First-principles data

- Ta4As5P3 (P1): HISS computed bandgap energy 0.00 eV
- NiRu<sub>5</sub> (P-6m2): HISS+SOC computed bandgap energy 0.00 eV
- MgHg2SeTe2 (P3m1): HSE06 computed bandgap energy 0.30 eV
- ZrY<sub>2</sub>MgN<sub>4</sub> (I-42m): PBE0 computed bandgap energy 3.71 eV
- Y<sub>2</sub>Sr<sub>3</sub>O<sub>6</sub> (I4/mmm): HISS+SOC computed bandgap energy 4.85 eV
- GaPd<sub>2</sub>In (Cmcm): PBEsol computed bandgap energy 0.00 eV
- Al6P5As (P-4m2): HSE06 computed bandgap energy 2.15 eV
- AgCuGa₂STe₃ (Cm), +3% equibiaxial strain in (001): r²SCAN+SOC computed bandgap energy 0.00 eV